Simulation summary

When Al on Zn's site next to N on O's site in InGaZnO4 [P2/m] (Ga and Zn ordered in rows, charge +1, spin 1/2, on the O site with 2 Ga and 2 Zn at a mean 2.03 Å, about Cs symmetry, nucleus: Al with 4 O at 1.79 to 2.22 Å and 1 N at 1.91 Å, part of the defect, 1.91 Å from the atom with the most spin) is calculated with r2SCAN on HSE06 geometries, the aluminum-27 nuclear quadrupole coupling eQV_zz/h is 6.23 MHz and the integrated spin magnetization in the atom's Voronoi volume is -0.007 electrons.
When HI adsorbed on α-cristobalite SiO2(101) with 4.9 single silanols per nm² (coverage 0.61 per nm², intact) is calculated with ωB97M-V//r2SCAN+rVV10 (remark: the same calculation in r2SCAN+rVV10 missed its lab check), the adsorption energy, defined as E(adsorbate/surface) − E(surface) − E(free adsorbate) is -0.28 eV.